First-principles data

[r2SCAN] Zr8O3N in C2/m: γ (most stable face and termination) = 1.58 J/m², WF of the most easily formed facet in its most stable termination = 3.43 eV